Calculated properties

Formula & Case & Functional & Remark & Result \\
\hline
amorphous Al2O3 surface with an OH density of 7.2 nm⁻² & reaction [C4H12NSi]* + Mo(PhEt)2 → [C4H12NSi]Mo(PhEt)* + PhEt (Mo(PhEt)2 = bis(ethylbenzene)molybdenum) at a full inhibitor layer of bis(dimethylamino)dimethylsilane (bound by SiMe2(NMe2)2 + H* → SiC4H12N* + C2H7N; 1.8 per nm²), less one molecule per cell,, A = 1.11 nm² per cell & optB88-vdW//r2SCAN+rVV10 & not checked against measurements; from a constrained structure, not a true saddle; one patch of a glass that a learned potential made; the slab has a lower form & ΔE_TS (vs. separated reactants) 1.44 eV \\
amorphous TiO2 surface with an OH density of 4.1 nm⁻² & reaction [C6H6N]* + Ru(tmm)(CO)3 → [C6H6N]Ru(tmm)(CO)2* + CO (Ru(tmm)(CO)3 = tricarbonyl(trimethylenemethane)ruthenium) at a full inhibitor layer of aniline (bound by aniline + OH* → C6H6N* + H2O; 2.7 per nm²), less one molecule per cell,, A = 1.46 nm² per cell & HSE06-D3(BJ)//r2SCAN+rVV10 & not checked against measurements; from a constrained structure, not a true saddle; one patch of a glass that a learned potential made & ΔE_TS (vs. separated reactants) 1.28 eV; barrier height measured from the adsorbed state 2.13 eV \\
methyl-terminated amorphous SiO2 with residual OH (2.8 Si-CH3 and 1.4 OH per nm²), a model of SiOCH & reaction Ru(tmm)(CO)3 → Ru(tmm)(CO)2* + CO (Ru(tmm)(CO)3 = tricarbonyl(trimethylenemethane)ruthenium) at a full inhibitor layer of butanoic acid (bound by nPrCOOH + OH* → C4H7O2* + H2O; 0.7 per nm²), A = 1.45 nm² per cell & HSE06-D3(BJ)//r2SCAN+rVV10 & not checked against measurements; an unconfirmed saddle; one patch of a glass that a learned potential made; the slab may have a lower form & ΔE_TS (vs. separated reactants) 1.15 eV; barrier height measured from the adsorbed state 1.78 eV; inhibitor-induced shift in transition-state energy (inhibited minus uninhibited surface, each at its best site) -0.01 eV \\
clean ruthenium (0001) surface & reaction Ru(acac)2(CO)2 → C12H13O6Ru* + H* (by C-H scission; Ru(acac)2(CO)2 = bis(acetylacetonato)dicarbonylruthenium), A = 1.57 nm² per cell & rev-vdW-DF2//r2SCAN+rVV10 & r2SCAN+rVV10 missed its lab check on barriers & ΔE_TS (vs. separated reactants) -2.73 eV \\
clean TiN (100) facet & reaction Ru(tmm)(CO)3 → Ru(tmm)(CO)2* + CO* (Ru(tmm)(CO)3 = tricarbonyl(trimethylenemethane)ruthenium) at a full inhibitor layer of benzenethiol (bound by PhSH → C6H5S* + ½ H2; 2.8 per nm²), A = 1.78 nm² per cell & rev-vdW-DF2//r2SCAN+rVV10 & not checked against measurements; a higher saddle may lie on the way; from a constrained structure, not a true saddle; other bonds change too & ΔE_TS (vs. separated reactants) 0.77 eV; inhibitor-induced shift in transition-state energy (inhibited minus uninhibited surface, each at its best site) 1.07 eV \\
amorphous silicon oxycarbide with 9% C and no H (modelled as Si42C10O64) & reaction Si-C + HF → Si-F + H-C of one molecule with one Si-C bond, at one 1.89 Å bond picked as typical, with the attacked Si bonded to 2 O and 2 C, and the leaving C to 4 Si at angles of 82°, 112° and 120° to the bond & r2SCAN on r2SCAN+rVV10 geometries & barely checked against measurements; the glass is a bond-switching model; probably about 0.2 eV too low, to judge by coupled cluster on molecules & E_TS (vs. free gas + empty glass) 2.03 eV; barrier height from the molecule's lowest-energy configuration adjacent to the bond 2.26 eV \\
hydroxylated m-ZrO2(-111) with 4.5 bridging OH/nm² & reaction O-H* + HfCp2Cl2 → O-Hf(C5H5)Cl2* + CpH (HfCp2Cl2 = dichlorobis(cyclopentadienyl)hafnium), A = 1.33 nm² per cell & HSE06-D3(BJ)//r2SCAN+rVV10 & r2SCAN+rVV10 missed its lab check on barriers; a higher saddle may lie on the way; a lower path may exist; other bonds change too & ΔE_TS (vs. separated reactants) -0.84 eV; maximum barrier from a local minimum on the reaction path 1.39 eV \\
clean cobalt (0001) surface & reaction [C6H5N]H* + Ru(EtCp)2 → [C6H5N]Ru(EtCp)* + EtCpH (Ru(EtCp)2 = bis(ethylcyclopentadienyl)ruthenium) at a full inhibitor layer of aniline (bound by aniline → C6H6N* + ½ H2; 2.0 per nm²), less one molecule per cell,, A = 1.47 nm² per cell & r2SCAN+rVV10 & not checked against measurements & ΔE_TS (vs. separated reactants) 1.34 eV; barrier height measured from the adsorbed state 2.58 eV; ΔE, separated reactants → adsorbed products 0.79 eV; ΔE, separated reactants → separated products -0.67 eV \\
bare W(110) & reaction Hf(NMe2)4 → C8H23HfN4* + H* (by C-H scission; Hf(NMe2)4 = tetrakis(dimethylamido)hafnium) at a full inhibitor layer of diethyl sulfide (bound by Et2S → C2H5S* + C2H5*; 2.7 per nm²), less one molecule per cell,, 1.48 nm² cell & optB88-vdW//r2SCAN+rVV10 & not checked against measurements; an unconfirmed saddle; the inhibitors move aside, over an unknown barrier & ΔE_TS (vs. separated reactants) -0.48 eV; barrier height measured from the adsorbed state 0.63 eV; inhibitor-induced shift in transition-state energy (inhibited minus uninhibited surface, each at its best site) 2.44 eV \\
amorphous HfO2 surface with an OH density of 6.7 nm⁻² & reaction Hf(NMe2)4 → HfC8H24N4(H)* (in which the surface's O-H bond parts, with what it took from the surface in brackets; Hf(NMe2)4 = tetrakis(dimethylamido)hafnium) at a full inhibitor layer of bis(dimethylamino)dimethylsilane (bound by SiMe2(NMe2)2 + H* → SiC4H12N* + C2H7N; 1.7 per nm²), less one molecule per cell,, A = 1.19 nm² per cell & optB88-vdW//r2SCAN+rVV10 & not checked against measurements; one patch of a glass that a learned potential made; other bonds change too & ΔE_TS (vs. separated reactants) -1.58 eV; inhibitor-induced shift in transition-state energy (inhibited minus uninhibited surface, each at its best site) 0.70 eV; ΔE, separated reactants → adsorbed products -3.30 eV \\
amorphous SiO2 with one OH group to six Si (modelled as Si36O75H6) & reaction Si-O + H2 → Si-H + H-O of one molecule with one Si-O bond, at one 1.64 Å bond picked for a low transition state, with the attacked Si bonded to 4 O, and the leaving O to 2 Si at an angle of 120° to the bond & r2SCAN on r2SCAN+rVV10 geometries & barely checked against measurements; the glass is a bond-switching model; probably about 0.2 eV too low, to judge by coupled cluster on molecules & E_TS (vs. free gas + empty glass) 2.22 eV; barrier height from the molecule's lowest-energy configuration adjacent to the bond 2.26 eV \\
native oxide of molybdenum, modeled as amorphous MoO3 with 4.1 OH per nm² & reaction [C2H3O2]* + Ru(tmm)(CO)3 → [C2H3O2]Ru(tmm)(CO)2* + CO (Ru(tmm)(CO)3 = tricarbonyl(trimethylenemethane)ruthenium) at a full inhibitor layer of acetic acid (bound by AcOH + OH* → C2H3O2* + H2O; 4.1 per nm²), A = 1.46 nm² per cell & optB88-vdW//r2SCAN+rVV10 & not checked against measurements; a structure isn't fully relaxed; from a constrained structure, not a true saddle; one patch of a glass that a learned potential made; the reference layer relaxed to a lower form & ΔE_TS (vs. separated reactants) 1.08 eV; barrier height measured from the adsorbed state 1.83 eV \\
Zn2SiO4 (amorphous) & reaction Zn-O + H2O → Zn-OH + H-O of one molecule with one Zn-O bond, one representative scissile bond (1.9 Å), attacked Zn centre bound to 4 O, leaving-group O bound to 1 Si and 2 Zn at 113° and 119° to the scissile bond & r2SCAN+rVV10 & barely checked against measurements; a learned potential made the glass; other bonds change too; probably about 0.2 eV too low, to judge by coupled cluster on molecules; the search is unsure in glasses with a metal; the attacked bond doesn't fully break; includes a lasting rearrangement of the glass; a higher saddle may lie on the way & E_TS (vs. free gas + empty glass) 1.11 eV \\
non-crystalline RuO2 skin on Ru(0001) carrying 3.8 OH groups per nm² (native oxide of ruthenium, modelled) & reaction [C2H3O2]* + Ru(tmm)(CO)3 → [C2H3O2]Ru(tmm)(CO)2* + CO (Ru(tmm)(CO)3 = tricarbonyl(trimethylenemethane)ruthenium) at a full inhibitor layer of acetic acid (bound by AcOH + OH* → C2H3O2* + H2O; 3.8 per nm²), A = 1.57 nm² per cell & optB88-vdW//r2SCAN+rVV10 & not checked against measurements; an unconfirmed saddle; its electronic state is in doubt; one patch of a glass that a learned potential made & ΔE_TS (vs. separated reactants) 0.96 eV; barrier height measured from the adsorbed state 1.98 eV \\
clean copper (111) surface & reaction Hf(NMe2)4 → Hf(NMe2)3* + NMe2* (Hf(NMe2)4 = tetrakis(dimethylamido)hafnium) at a full inhibitor layer of 3-hexyne (bound by hexyne → C6H9* + ½ H2; 2.7 per nm²), A = 1.48 nm² per cell & rev-vdW-DF2//r2SCAN+rVV10 & not checked against measurements; an unconfirmed saddle & ΔE_TS (vs. separated reactants) 1.64 eV; barrier height measured from the adsorbed state 2.19 eV \\
OSG (SiCOH) with one methyl group per three Si atoms (modeled as Si30C10O55H30) & reaction Si-CH3 + HCl → Si-Cl + CH4 of one molecule with one Si-CH3 bond, single site chosen for a low-energy transition state: bond length 1.84 Å, Si under attack with 3 O and 1 C neighbors, departing C with 3 H and 1 Si neighbors and angles to the bond of 111°, 111° and 111° & rev-vdW-DF2 on r2SCAN+rVV10 geometries & barely checked against measurements; the glass is a bond-switching model; probably about 0.2 eV too low, to judge by coupled cluster on molecules & E_TS (vs. free gas + empty glass) 1.47 eV; barrier height from the molecule's lowest-energy configuration adjacent to the bond 1.89 eV \\
NH2/NH-terminated amorphous Si3N4 (4.3 NH2/nm², 4.3 NH/nm²) & reaction N-H* + Hf(NMe2)4 → N-Hf(NMe2)3* + HNMe2 (Hf(NMe2)4 = tetrakis(dimethylamido)hafnium) at a full inhibitor layer of acetic acid (bound by AcOH + NH2* → C2H3O2* + NH3; 4.3 per nm²), A = 1.16 nm² per cell & rev-vdW-DF2//r2SCAN+rVV10 & not checked against measurements; its edge-sharing tetrahedra may be unusually reactive; one patch of a glass that a learned potential made; the slab has a lower form & ΔE_TS (vs. separated reactants) 0.70 eV; barrier height measured from the adsorbed state 1.39 eV; inhibitor-induced shift in transition-state energy (inhibited minus uninhibited surface, each at its best site) 1.33 eV; ΔE, separated reactants → adsorbed products 0.38 eV; ΔE, separated reactants → separated products 0.06 eV \\
Si(100)-(2×1), with one Cl on each dimer atom & reaction Si2H6 → SiH2(SiH3)* + H* (opening one of the surface's Si-Si bonds), 1.18 nm² cell & ωB97M-V//r2SCAN+rVV10 & r2SCAN+rVV10 missed its lab check on barriers; a higher saddle may lie on the way & ΔE_TS (vs. separated reactants) 2.03 eV \\
borophosphosilicate glass with a 3:2:14 molar ratio of boron to phosphorus to silicon (model composition Si28B6P4O75) & reaction B-O + H2 → B-H + H-O of one molecule with one B-O bond, for cleavage of one typical 1.37 Å bond between the B under attack (bound to 3 O) and the departing O (bound to 1 B and 1 Si, bond angle 138°) & r2SCAN+rVV10 & barely checked against measurements; the glass is a bond-switching model; probably about 0.2 eV too low, to judge by coupled cluster on molecules & E_TS (vs. free gas + empty glass) 2.16 eV; barrier height from the molecule's lowest-energy configuration adjacent to the bond 2.26 eV \\
amorphous HfSiO4 & reaction Si-O + H2 → Si-H + H-O of one molecule with one Si-O bond, at one 1.6 Å bond picked for a low product, with the attacked Si bonded to 4 O, and the leaving O to 2 Si at an angle of 130° to the bond & rev-vdW-DF2 on r2SCAN+rVV10 geometries & barely checked against measurements; a learned potential made the glass; probably about 0.2 eV too low, to judge by coupled cluster on molecules; the search is unsure in glasses with a metal; the attacked bond doesn't fully break & E_TS (vs. free gas + empty glass) 1.65 eV; barrier height from the molecule's lowest-energy configuration adjacent to the bond 1.65 eV \\
Cu native-oxide surrogate, Cu2O(100) with 5.6 bridging OH per square nanometer & reaction Ru(EtCp)2 → C14H17Ru* + H* (by C-H scission, and then H2O leaves to the gas; Ru(EtCp)2 = bis(ethylcyclopentadienyl)ruthenium) at a full inhibitor layer of (dimethylamino)trimethylsilane (bound by SiMe3(NMe2) + H* → SiC3H9* + C2H7N; 2.8 per nm²), less one molecule per cell,, A = 1.43 nm² per cell & r2SCAN+rVV10 & not checked against measurements; from a constrained structure, not a true saddle; the highest top is that of the by-product's leaving; the true top may be higher & ΔE_TS (vs. separated reactants) 0.88 eV; barrier height measured from the adsorbed state 1.75 eV; energy of an earlier top, at which the bonds change (relative to the separated reactants) 0.61 eV \\
non-crystalline SiOCN with 11 atom % H (represented by Si40O40N18C10H14) & reaction Si-N + HF → Si-F + H-N of one molecule with one Si-N bond, one representative 1.72 Å bond, attacked Si coordinated by 2 O and 2 N, leaving N by 3 Si at 122° and 127° to that bond & r2SCAN+rVV10 & barely checked against measurements; the glass is a bond-switching model; probably about 0.2 eV too low, to judge by coupled cluster on molecules; the attacked bond doesn't fully break & E_TS (vs. free gas + empty glass) 0.88 eV; barrier height from the molecule's lowest-energy configuration adjacent to the bond 1.35 eV \\